* tetragonal CaCe$_2$F$_4$S$_2$ (space group I4/mmm): HSE06 computed minimum direct energy gap 2.19 eV
* orthorhombic GaO$_6$Sc$_3$ (space group Cmc2$_1$): HSE06 computed minimum direct energy gap 5.95 eV, computed fundamental gap including spin–orbit effects 5.84 eV